Task: estimate the HSE06 result for Zn substituting for Ga in In3Ga2AlAs6 (Pmm2) (1 in 4).
Answer: computed maximum gap around the Fermi energy 0.835 eV and computed electronic gap between occupied and empty levels 0.000 eV